HSE06 hybrid DFT run on Heusler MnCo2Si [Fm-3m], indium substituting for cobalt, 6.25% In doping finished: density of states within about 0.4 eV of the Fermi level = 0.197 states/eV per atom, spin polarisation near the Fermi level = 51.75 %, net spin moment of the cell = 44.01 μB, largest spin moment on one atom = 3.602 μB